First-principles data

Li2MgI2Br2 [Cmmm] was studied in r2SCAN+rVV10 shifted to the HSE06 gap, where its na(589 nm) equals 1.99, its refractive index nb at 589 nm equals 1.97 and its n (E ∥ c, λ = 589 nm) equals 1.99.
Rb3Zr2P5S18 [Cc] was studied in r2SCAN+rVV10 shifted to the HSE06 gap, where its index of refraction for 589 nm light polarized perpendicular to the bc-plane equals 2.26, its refractive index nb at 589 nm equals 2.27 and its n (E ∥ c, λ = 589 nm) equals 2.42.
KGaSi [P-6m2] was studied in r2SCAN shifted to the HSE06 gap, where its n⊥c (λ = 589 nm) equals 3.29 and its n (E ∥ c, λ = 589 nm) equals 2.46.
Within r2SCAN shifted to the HSE06 gap, NpZrN2Te [P2_1/m] is found to have an index of refraction at 34° to the a-axis for a wavelength of 589 nm of 3.44, a refractive index for 589 nm light polarised at an angle of 42° to the b-axis of 3.60 and a n at 589 nm along the indicatrix axis 23° from the crystallographic c axis of 3.76.
Within r2SCAN shifted to the HSE06 gap, YF3 [P6_3cm] is found to have a n⊥c (λ = 589 nm) of 1.60 and a n (E ∥ c, λ = 589 nm) of 1.59. In the lab, YF3 (Pnma) shows a refractive index of 1.46 (at 2500 nm).
MgMnGeO4 [Imma] was studied in r2SCAN+U shifted to the HSE06 gap, where its na(589 nm) equals 1.88, its refractive index nb at 589 nm equals 1.91 and its n (E ∥ c, λ = 589 nm) equals 1.89.
C3H4Cl2N4O4 [Cc] was studied in r2SCAN+rVV10 shifted to the HSE06 gap, where its n (E ∥ c, λ = 589 nm) equals 1.73, its refractive index nb at 589 nm equals 1.79 and its index of refraction for 589 nm light polarized perpendicular to the bc-plane equals 1.87.
Within r2SCAN shifted to the HSE06 gap, Nd3RuO7 [Amm2] is found to have a na(589 nm) of 2.42, a refractive index nb at 589 nm of 2.43 and a n (E ∥ c, λ = 589 nm) of 2.39.
CsK2Sr2Cl7 [C2/m] was studied in r2SCAN+rVV10 shifted to the HSE06 gap, where its n at 589 nm along the indicatrix axis 34° from the crystallographic c axis equals 1.58, its refractive index nb at 589 nm equals 1.58 and its index of refraction at 49° to the a-axis for a wavelength of 589 nm equals 1.59.
K2Fe(SeO4)2·2H2O [P-1] was studied in r2SCAN+U shifted to the HSE06 gap, where its n at 589 nm along the indicatrix axis 15° from the crystallographic c axis equals 1.65, its refractive index for 589 nm light polarised at an angle of 35° to the b-axis equals 1.69 and its index of refraction at 38° to the a-axis for a wavelength of 589 nm equals 1.70.
Within r2SCAN+U+rVV10 shifted to the HSE06 gap, K2FeSnCl6 [P-1] is found to have an index of refraction at 39° to the a-axis for a wavelength of 589 nm of 1.93, a refractive index for 589 nm light polarised at an angle of 25° to the b-axis of 1.95 and a n at 589 nm along the indicatrix axis 55° from the crystallographic c axis of 1.96.
LiNi2TeO6 [R3] was studied in r2SCAN+U shifted to the HSE06 gap, where its n⊥c (λ = 589 nm) equals 2.49 and its n (E ∥ c, λ = 589 nm) equals 2.34.